First-principles data

## Au2MnMg, (110) film, thickness ~9 Å, Al replacing the outermost Mg atoms
PBEsol+DMFT results
largest lasting magnetic moment of any d shell in the paramagnetic regime: 3.916 μ_B
maximum equal-time d-shell moment: 3.981 μ_B